Computed values

Formula & Symmetry & Case & Theory & Remark & Result \\
\hline
amorphous TaB₂ with one added Si atom & - & largest interstitial voids as initial sites, relaxed, arithmetic mean over sites & DFT (r2SCAN) & this method missed its lab check; a learned potential made the glass; a lower path may be missing; single hops understate the barrier to diffusion & minimum single-hop barrier 1.41 eV; solution energy at the saddle point of the lowest-barrier hop, relative to bulk Si 2.55 eV \\
polar Pca2_1 ZrO₂(001) slab between the (110) faces of two molybdenum electrodes shorted together & - & 8 cation planes thick, bcc Mo strained to fit the film, abrupt single-domain model, polarization counted from cubic fluorite, with 1/2 O added for each outermost cation at its top interface, polarized toward the top interface & LDA on r2SCAN+rVV10 geometries & not checked against measurements; includes any change in the interface's reconstruction & energy relative to the stoichiometric interface (O₂ reference at 0 K, uncorrected) -4.62 eV per O added \\
diamond cubic elemental silicon & Fd3̄m, No. 227 & In-O pair (In(Si)–Oᵢ), μ_tot(q = +1) = 0 μB, μ_tot(q = 0) = 1 μB & HISS & such barriers missed their lab check, and real ones can be far lower & Eb,p (classical, CC diagram, q = 0 before capture) 0.02 eV; Marcus hole-capture barrier, q = 0 0.02 eV \\
α-cristobalite SiO₂(101) slab with single (Q3) silanols at a coverage of 4.9 nm⁻² & - & surface O atom (bonded to Si, and to Si of the adsorbate; level with the adsorbate-free surface's top heavy atom) beside the adsorbed product of the step O-SiH(NMe2)2* + O3 → O-SiH(NMe2)(NMeCH2-OOOH)* (earlier: SiH(NMe2)3 binds at O-H and loses NMe2 as HNMe2), surface coverage 0.61 nm⁻² & r2SCAN+rVV10 & the product may have lower forms & r(O-Si) 1.61 Å; substrate–adsorbate bond distance d(O–Si) 1.63 Å \\
zinc-blende boron monoarsenide & - & He interstitial defect (Heᵢ), in the lowest-energy configuration along its migration path & DFT (PBEsol) & not checked against measurements & triply degenerate eigenvalue of the elastic dipole tensor (q = 0, > 0 for dilatation of the crystal) 4.0 eV \\
H transfer to the surface, Mo((CH₃)₃CN)2(N(CH₃)₂)2* → Mo((CH₃)₃CN)2(CH₃NCH₂)(N(CH₃)₂)* + H*, on the (110) surface of molybdenum carrying 9.1 preadsorbed CO per nm² & - & lateral cell area: 1.75 nm² & r2SCAN+rVV10//rev-vdW-DF2 & the same calculation in rev-vdW-DF2 missed its lab check on clean surfaces' barriers; it binds differently on the clean surface & transition-state energy relative to that on the clean surface, both referenced to the gas phase 3.92 eV \\
a-Ga₂O₃ & - & O atom (bonded to 3 Ga; 2.82 Å from the defect) at an O vacancy with one H 2.4 Å away (charge -1; as H on metal; the missing O was bonded to 4 Ga; the metals nearest to the vacant site are Ga at 1.2 Å, Ga at 1.5 Å, Ga at 3.2 Å, Ga at 3.4 Å and Ga at 3.4 Å) & LAK on r2SCAN geometries & such values missed their lab check; a learned potential made the glass; metals trap two of the electrons & ¹⁷O quadrupolar coupling constant C_Q 5.29 MHz \\
a-InGaZnO (In:Ga:Zn = 3:1:2) & - & In atom (bonded to 6 O; to 5 O without the defect; 3.61 Å from the defect) at an O vacancy (charge +2; the missing O was bonded to 1 In, 1 Ga and 1 Zn; nearest metals Zn at 1.8 Å, Ga at 2.0 Å, In at 2.6 Å, In at 3.3 Å and In at 3.4 Å) & HSE06 on r2SCAN geometries & such values missed their lab check, which had only other elements; a learned potential made the glass; the structure isn't a minimum in HSE06 & ¹¹⁵In quadrupolar coupling constant C_Q -265 MHz \\
cubic Y2O3 & Ia-3 & interstitial H, net spin 0 μB at charge +1 and 1 μB at charge 0 & HISS & one charge is never the lowest (negative U); the host also self-traps holes; such values missed their lab check & vertical photoluminescence energy for hole capture at charge 0 4.35 eV \\
bilayer of a-HfO₂ on top of a-In₃GaZn₂O₈ & - & O vacancy (charge 0; 0.4 Å into the amorphous HfO2 from the interface; nearest its centre are Zn at 1.7 Å, In at 1.9 Å and Hf at 2.3 Å) in a stack & PBEsol on HSE06 geometries & atoms' shifts narrowly missed their lab check; one small model of the interface & defect-induced initial-state O 1s CLS of a single atom at 3.5 Å from the centre of the defect -0.07 eV; defect-induced initial-state O 1s CLS of a single atom at 3.7 Å from the centre of the defect -0.25 eV; defect-induced initial-state Zn 2p CLS of a single atom at 3.7 Å from the centre of the defect -0.07 eV; defect-induced initial-state O 1s CLS of a single atom at 3.8 Å from the centre of the defect -0.31 eV; defect-induced initial-state O 1s CLS of a single atom at 3.9 Å from the centre of the defect -0.15 eV \\
ZB gallium(III) arsenide & - & Mn incorporated on the Ga sublattice (Mn(Ga)), charge 0, spin 2, about C3v symmetry, nucleus: As with 4 Ga at 2.45 to 2.46 Å, 6.2 Å from the atom with the most spin, mean of 3 alike & hybrid DFT (HSE06) & - & arsenic-75 quadrupolar coupling constant CQ 7.62 MHz; ηQ 0.10; net spin within the atom's Voronoi cell -0.025 electrons; net p-electron spin within the atom's projector augmented-wave sphere -0.016 electrons \\
ionizing electron–LaCl₂(NiPr₂) collision in the gas phase that yields the LaCl₂ cation, a neutral NiPr₂ fragment and 2 free electrons & - & - & PBE0-D3(BJ)//ωB97X-D3(BJ) & not checked against measurements & 0 K thermochemical threshold energy 9.59 eV \\
surface decomposition of CH₃C(CH₃)NCHCHN* to CH₃C(CH₂)NCHCHN* + H* on the Al termination of NiAl(100) & - & - & harmonic transition-state theory on r2SCAN+rVV10//rev-vdW-DF2 & the same calculation in rev-vdW-DF2 missed its lab check on barriers & log10 kf(200 °C) in s⁻¹ 2.4; log10 kf(300 °C) in s⁻¹ 4.4; log10 kf(400 °C) in s⁻¹ 5.8; log10(k_rev/s⁻¹) at 300 °C, per site at unit coverages -1.0 \\
carbon & Fd3̄m, No. 227 & Pd at a substitutional site (Pd(C)), q = 0, S = 1, approx. C3v & DD-PBE0 on HSE06 geometries & - & spin population summed over all C atoms 1.50 electrons; spin population summed over all Pd atoms 0.50 electrons \\
flat-constrained layered hexagonal Al₀.₇₅Sc₀.₂₅N with 2.08% As substitution on the anion sublattice & - & stress-free, Al₃₆Sc₁₂N₄₇As SQS supercell, one configuration & r2SCAN+rVV10 & not checked against measurements & energy relative to the wurtzite phase 163.3 meV per formula unit \\
interstitial O near the interface of amorphous HfO2 on monolayer MoS2 & - & 0.1 Å into the monolayer MoS2 from interface 2, bonded to 3 Hf at charge +2, bonded to 3 Hf at charge -2, Fermi level at the VBM of monolayer MoS2, against O2 molecules & HSE06+D3(BJ) & one site in one model; its depth differs with its charge; not checked against measurements & defect formation energy in charge state -1 2.01 eV \\
Ba-substituted polar orthorhombic HfO₂ with Ba on 6.25% of cation sites and 3.12% of the O sites vacant to compensate it & - & -2% biaxial strain relative to the polar phase's (001) plane, lowest-energy orientation for this phase, one Hf₃₀Ba₂O₆₂ SQS cell & r2SCAN+rVV10 & not checked against measurements & energy referenced to the polar Pca21 film -22.5 meV per formula unit \\
bulk crystalline CuCl & F-43m & etch reaction CuCl(s) + HBr(g) → CuBr(g) + HCl(g) & rev-vdW-DF2//r2SCAN+rVV10 & only r2SCAN+rVV10 has a lab check's verdict & overall reaction energy, normalised to the number of atoms removed 2.00 eV \\
ordered Hf₀.₅Zr₀.₅O₂ & Cmmm, No. 65 & Li interstitial defect (Liᵢ) & DFT (r2SCAN) & this charge state isn't settled & lithium Bader net charge at a total defect charge of -1 0.88 e \\
atomic H on Cp-precovered Ir(211) (2.2 Cp/nm²) & - & lateral cell area: 1.82 nm² & optB88-vdW//rev-vdW-DF2 & the same calculation in rev-vdW-DF2 missed its lab check on clean surfaces & formation energy w.r.t. H₂ gas -0.58 eV \\
H/4H-SiC(0001) at a coverage of one H on every surface Si site & - & etch step (*C)SiF3 + HF(g) + H2O(g) → *CH + H2O(g) + SiF4(g) (HF breaking the last Si-C back bond, with H2O as the proton's relay; once the site has reacted with 2 HF), 0.98 nm² slab model & rev-vdW-DF2//r2SCAN+rVV10 & r2SCAN+rVV10 missed its lab check on barriers; a barrierless path may exist; a higher saddle may lie on the way; a lower path may exist; may include the relief of strain in an etched pit; on the hexagonally stacked one of this polytype's two terraces; the saddle covers only a later part of the step; the saddle covers only part of the step & E(TS) − E(adsorbed products) 4.16 eV \\
amorphous oxide of Ga and Zn in the atomic ratio 1:1 & - & Zn atom (neighbours O at 1.94, 1.97 and 2.03 Å; H at 1.72 Å; nearest metal Ga at 2.76 Å; 1.72 Å from the defect) at an O vacancy holding one H (charge +1; as H on metal; the missing O was bonded to 1 Ga and 3 Zn; nearest metals Zn at 1.9 Å, Zn at 1.9 Å, Ga at 2.0 Å, Zn at 2.4 Å and Zn at 3.7 Å) & DFT (r2SCAN) & not checked against measurements; a learned potential made the glass; without the cell's charged background, about 0.2 eV higher per unit of positive charge; with the core hole its sign may differ & Zn 1s binding energy shift in the initial-state approximation, relative to the Zn mean in the pristine film 1.08 eV; initial-state ΔBE(Zn 1s) vs. the same atom without the defect 0.78 eV \\
bulk crystalline CaF₂ & Fm-3m & etch reaction CaF2(s) + 2 C2H6(g) → Ca(C2H5)2(g) + 2 HF(g) & RPBE//r2SCAN+rVV10 & only r2SCAN+rVV10 has a lab check's verdict & overall reaction energy, normalised to the number of atoms removed 8.96 eV \\
yttrium aluminum garnet (Y₃Al₅O₁₂) & - & Pb incorporated on the Al sublattice (Pb(Al)), Wyckoff 16a site with 6 O neighbours, mean distance 1.92 Å, chemical potentials set to the elemental phases & r2SCAN with HSE06 band edges & not checked against measurements & defect formation energy with EF halfway between the VBM and CBM 7.40 eV; most stable charge state with the Fermi level at midgap 1 e \\